Calculated properties

DFT (r2SCAN) predicts that a Ga atom (bonded to 5 O; 3.62 Å from the defect) at interstitial H (charge -1; as H on metal; nearest metals Ga at 1.6 Å, In at 2.5 Å, In at 2.8 Å, In at 3.0 Å and Ga at 3.2 Å) in amorphous In-Ga oxide (In:Ga = 2:1) (remark: such values missed their lab check; a learned potential made the glass; usually not the lowest form at this charge; the sign means little, as η is near 1) has a C_Q(⁷¹Ga) of 14.6 MHz and an electric field gradient asymmetry parameter of 1. LAK on r2SCAN geometries predicts that a Ga atom (bonded to 5 O; 3.81 Å from the defect) at interstitial H (charge -1; as a hydroxyl; nearest metals Ga at 2.3 Å, Zn at 2.6 Å, Ga at 2.6 Å, In at 2.8 Å and Zn at 2.9 Å) in amorphous InGaZnO_x (In/Ga/Zn molar ratio 1/4/1) (remark: such values missed their lab check; a learned potential made the glass; metals trap two of the electrons, and in HSE06 such forms are almost never as stable as charge +1; includes a lasting rearrangement of the glass) has a C_Q(⁷¹Ga) of -10.3 MHz. HSE06 on r2SCAN geometries gives a Ga atom (bonded to 4 O; 3.39 Å from the defect) at interstitial H (charge -1; as H on metal; nearest metals Zn at 1.6 Å, Zn at 1.8 Å, In at 2.6 Å, Ga at 3.1 Å and Ga at 3.4 Å) in amorphous InGaZnO_x (In/Ga/Zn molar ratio 2/3/1) (remark: such values missed their lab check; a learned potential made the glass; usually not the lowest form at this charge; includes a lasting rearrangement of the glass) a C_Q(⁷¹Ga) of 16.1 MHz. HSE06 on r2SCAN geometries predicts that a Ga atom (bonded to 5 O; 2.79 Å from the defect) at an O vacancy (charge +2; the missing O was bonded to 1 In, 1 Ga and 1 Zn; nearest metals Zn at 2.4 Å, Ga at 2.8 Å, In at 2.9 Å, Ga at 3.1 Å and Ga at 3.2 Å) in amorphous InGaZnO_x (In/Ga/Zn molar ratio 1/2/1) (remark: such values missed their lab check; a learned potential made the glass) has a C_Q(⁷¹Ga) of 28.4 MHz. DFT (r2SCAN) predicts that a Ga atom (bonded to 4 O; 3.16 Å from the defect) at an O vacancy (charge 0; the missing O was bonded to 2 In, 1 Ga and 1 Zn; nearest metals Ga at 1.4 Å, In at 2.0 Å, In at 2.2 Å, Zn at 2.6 Å and Ga at 3.2 Å) in amorphous InGaZnO_x (In/Ga/Zn molar ratio 3/1/1) (remark: such values missed their lab check; a learned potential made the glass; it may ionize in a larger cell) has a C_Q(⁷¹Ga) of -12.4 MHz and an electric field gradient asymmetry parameter of 0.89. DFT (r2SCAN) gives a Ga atom (bonded to 4 O; 2.86 Å from the defect) at an O vacancy (charge +2; the missing O was bonded to 2 In and 1 Ga; nearest metals Ga at 2.1 Å, In at 2.2 Å, In at 2.4 Å, Ga at 2.9 Å and Ga at 3.4 Å) in amorphous In-Ga mixed oxide with a molar In-to-Ga ratio of 1:2 (remark: such values missed their lab check; a learned potential made the glass) a C_Q(⁷¹Ga) of -14.4 MHz and an electric field gradient asymmetry parameter of 0.41. DFT (r2SCAN) gives a Ga atom (bonded to 4 O; 3.85 Å from the defect) at interstitial H (charge +1; as a hydroxyl; nearest metals Zn at 2.3 Å, Ga at 2.4 Å, Zn at 2.8 Å, Ga at 3.0 Å and Ga at 3.1 Å) in amorphous Ga-Zn mixed oxide with a molar Ga-to-Zn ratio of 2:1 (remark: such values missed their lab check; a learned potential made the glass) a C_Q(⁷¹Ga) of -10.1 MHz and an electric field gradient asymmetry parameter of 0.41. HSE06 on r2SCAN geometries predicts that a Ga atom (bonded to 4 O; 3.95 Å from the defect) at interstitial H (charge -1; as H on metal; nearest metals Zn at 1.7 Å, Zn at 1.7 Å, Ga at 2.6 Å, Ga at 3.0 Å and Zn at 3.4 Å) in amorphous Ga-Zn oxide (Ga:Zn = 1:1) (remark: such values missed their lab check; a learned potential made the glass; the structure isn't a minimum in HSE06; usually not the lowest form at this charge) has a C_Q(⁷¹Ga) of 16.7 MHz. DFT (r2SCAN) predicts that a Ga atom (bonded to 4 O; 2.90 Å from the defect) at interstitial H (charge +1; as a hydroxyl; nearest metals Ga at 2.3 Å, Zn at 2.4 Å, Zn at 2.5 Å, Zn at 2.7 Å and Ga at 2.9 Å) in amorphous In-Ga-Zn oxide (In:Ga:Zn = 1:3:2) (remark: such values missed their lab check; a learned potential made the glass; includes a lasting rearrangement of the glass; the sign means little, as η is near 1) has a C_Q(⁷¹Ga) of 18.3 MHz and an electric field gradient asymmetry parameter of 0.90. HSE06 on r2SCAN geometries gives a Ga atom (bonded to 4 O; to 5 O without the defect; 2.70 Å from the defect) at an O vacancy (charge +2; the missing O was bonded to 3 Ga; nearest metals Ga at 2.0 Å, Ga at 2.1 Å, Ga at 2.7 Å, Ga at 2.9 Å and Ga at 3.3 Å) in amorphous Ga-Zn mixed oxide with a molar Ga-to-Zn ratio of 5:1 (remark: such values missed their lab check; a learned potential made the glass; includes a lasting rearrangement of the glass; the sign means little, as η is near 1) a C_Q(⁷¹Ga) of -17.5 MHz. LAK on r2SCAN geometries predicts that a Ga atom (bonded to 4 O; 3.53 Å from the defect) at an O vacancy holding one H (charge +1; as H on metal; the missing O was bonded to 1 In and 2 Ga; nearest metals Ga at 1.9 Å, In at 2.2 Å, Ga at 2.4 Å, Ga at 2.9 Å and Ga at 3.5 Å) in amorphous In-Ga mixed oxide with a molar In-to-Ga ratio of 1:1 (remark: such values missed their lab check; a learned potential made the glass) has a C_Q(⁷¹Ga) of 14.9 MHz. HSE06 on r2SCAN geometries gives a Ga atom (bonded to 5 O at 1.88 to 2.02 Å) (the higher in coupling of 2 such) in amorphous In-Ga mixed oxide with a molar In-to-Ga ratio of 1:5 (defect-free, quenched sample 8) (remark: such values missed their lab check; a learned potential made the glass) a C_Q(⁷¹Ga) of 16.7 MHz. HSE06 on r2SCAN geometries gives a Ga atom (bonded to 4 O at 1.78 to 1.94 Å) in Ga₂O₃ in the amorphous phase (defect-free, quenched sample 5) (remark: such values missed their lab check; a learned potential made the glass; the sign means little, as η is near 1) a C_Q(⁷¹Ga) of -28.0 MHz. HSE06 on r2SCAN geometries predicts that a Ga atom (bonded to 4 O at 1.83 to 1.88 Å) in amorphous Ga-Zn mixed oxide with a molar Ga-to-Zn ratio of 1:5 (defect-free, quenched sample 5) (remark: such values missed their lab check; a learned potential made the glass; the sign means little, as η is near 1) has a C_Q(⁷¹Ga) of -8.4 MHz. HSE06 on r2SCAN geometries gives a Ga atom (bonded to 4 O at 1.83 to 1.93 Å) in amorphous InGaZnO_x (In/Ga/Zn molar ratio 1/3/6) (defect-free, quenched sample 7) (remark: such values missed their lab check; a learned potential made the glass) a C_Q(⁷¹Ga) of 17.7 MHz. DFT (r2SCAN) predicts that a Ga atom (bonded to 4 O; 3.05 Å from the defect) at an O vacancy (charge 0; the missing O was bonded to 2 In and 1 Ga; nearest metals In at 1.7 Å, In at 1.9 Å, Ga at 2.6 Å, Ga at 3.1 Å and Ga at 3.4 Å) in amorphous InGaZnO_x (In/Ga/Zn molar ratio 3/2/1) (remark: such values missed their lab check; a learned potential made the glass) has a C_Q(⁷¹Ga) of -20.6 MHz and an electric field gradient asymmetry parameter of 0.55. LAK on r2SCAN geometries gives a Ga atom (bonded to 4 O; to 5 O without the defect; 2.39 Å from the defect) at an O vacancy holding one H (charge -1; as H on metal; the missing O was bonded to 2 In, 1 Ga and 1 Zn; nearest metals In at 1.8 Å, In at 2.2 Å, Ga at 2.4 Å, Zn at 2.8 Å and Zn at 3.4 Å) in amorphous InGaZnO_x (In/Ga/Zn molar ratio 2/1/3) (remark: such values missed their lab check; a learned potential made the glass; it may ionize in a larger cell; metals trap two of the electrons, and in HSE06 such forms are almost never as stable as charge +1; includes a lasting rearrangement of the glass) a C_Q(⁷¹Ga) of 24.5 MHz. HSE06 on r2SCAN geometries gives a Ga atom (bonded to 4 O; to 5 O without the defect; 2.24 Å from the defect) at an O vacancy (charge +2; the missing O was bonded to 2 Ga and 2 Zn; nearest metals Zn at 2.1 Å, Ga at 2.2 Å, Ga at 2.5 Å, Zn at 2.6 Å and Zn at 3.1 Å) in amorphous Ga-Zn oxide (Ga:Zn = 1:2) (remark: such values missed their lab check; a learned potential made the glass; includes a lasting rearrangement of the glass) a C_Q(⁷¹Ga) of 22.6 MHz. DFT (r2SCAN) gives a Ga atom (bonded to 4 O; 3.99 Å from the defect) at an O vacancy (charge 0; the missing O was bonded to 2 In and 2 Ga; nearest metals Ga at 1.7 Å, In at 2.3 Å, Ga at 2.4 Å, In at 2.5 Å and Ga at 3.5 Å) in amorphous In-Ga mixed oxide with a molar In-to-Ga ratio of 3:1 (remark: such values missed their lab check; a learned potential made the glass; the structure isn't a minimum in HSE06; it may ionize in a larger cell) a C_Q(⁷¹Ga) of -10.6 MHz and an electric field gradient asymmetry parameter of 0.83.